Simulation summary

When Pb2PoSe in R-3m is calculated with r²SCAN, the density is 8.81 g/cm³, the energy above competing phases is 20 meV/atom and the cohesive energy is 3.08 eV/atom.
When TcMgB4 in Pbam, orthorhombic is calculated with r²SCAN, the density is 4.82 g/cm³, the energy above competing phases is 66 meV/atom, the cohesive energy is 5.72 eV/atom and the states at Fermi level is 0.21 per eV per atom.
When yttrium oxybromide in P4/nmm, tetragonal is calculated with r²SCAN+rVV10, the density is 5.08 g/cm³, the energy above competing phases is -109 meV/atom and the cohesive energy is 6.16 eV/atom.
We ran r²SCAN+rVV10 on PbB2F8 in P-4, tetragonal and found that its density is 4.52 g/cm³ and its cohesive energy is 5.03 eV/atom.
When Bi4Te2S in R-3m is calculated with optB86b-vdW, the density is 8.21 g/cm³, the energy above competing phases is 11 meV/atom and the states at Fermi level is 0.02 per eV per atom. Experimentally, it has a density of 8.3 g/cm³ (joseite B, natural mineral).
When Tl4TmNa3 in I-4m2, tetragonal is calculated with r²SCAN, the density is 8.52 g/cm³ and the states at Fermi level is 0.397 per eV per atom.
We ran r²SCAN+rVV10 on Fr2SnBi2 in Cccm and found that its density is 6.92 g/cm³ and its energy above competing phases is 40 meV/atom.
We ran r²SCAN on Zn4LiN3 in R-3m, rhombohedral and found that its density is 5.33 g/cm³, its cohesive energy is 2.84 eV/atom and its states at Fermi level is 0.005 per eV per atom.
When MgCd(SCN)4 in P21 is calculated with r²SCAN, the density is 1.50 g/cm³ and the cohesive energy is 4.67 eV/atom.
When YZn2Al6P8 in P3m1 is calculated with r²SCAN, the density is 3.08 g/cm³, the energy above competing phases is 60 meV/atom, the cohesive energy is 4.01 eV/atom and the states at Fermi level is 0.07 per eV per atom.
When AuGeTe2 in R-3m, rhombohedral is calculated with r²SCAN, the density is 8.82 g/cm³, the energy above competing phases is 89 meV/atom, the cohesive energy is 2.96 eV/atom and the states at Fermi level is 0.46 per eV per atom.
When La3Ge2Br3 in C2/m, monoclinic is calculated with r²SCAN+rVV10, the density is 5.59 g/cm³, the energy above competing phases is 33 meV/atom, the cohesive energy is 4.80 eV/atom and the states at Fermi level is 0.29 per eV per atom.
When CdIBr in Pmmn, orthorhombic is calculated with r²SCAN+rVV10, the density is 5.23 g/cm³, the energy above competing phases is 54 meV/atom and the cohesive energy is 2.25 eV/atom.
When NiLiAs in Pnma, orthorhombic is calculated with r²SCAN, the density is 5.62 g/cm³, the energy above competing phases is -21 meV/atom, the cohesive energy is 3.62 eV/atom and the states at Fermi level is 0.47 per eV per atom.
When Cu2Mg2Ca in I4/mmm, tetragonal is calculated with r²SCAN, the density is 3.50 g/cm³, the cohesive energy is 2.72 eV/atom and the states at Fermi level is 0.444 per eV per atom.
We ran r²SCAN+rVV10 on SnCl3 in R-3, rhombohedral and found that its density is 3.50 g/cm³, its energy above competing phases is 15 meV/atom and its cohesive energy is 3.03 eV/atom.